DFT results

amorphous InGaZnO4 (a-InGaZnO4), In atom (bonded to 5 O; 2.78 Å from the defect) at interstitial H (charge -1; as H on metal; nearest metals Zn at 1.7 Å, In at 1.8 Å, Zn at 2.8 Å, In at 2.8 Å and Ga at 2.9 Å) / DFT-r2SCAN (remark: such values missed their lab check, which had only other elements; a learned potential made the glass; usually not the lowest form at this charge) / ¹¹⁵In NQCC (C_Q): 247 MHz / asymmetry parameter of the nuclear quadrupole interaction: 0.63